{"compound": "ZrTi5O6", "space_group": "P-62m", "method": "HSE06", "formation energy from the elements [eV/atom]": -2.7}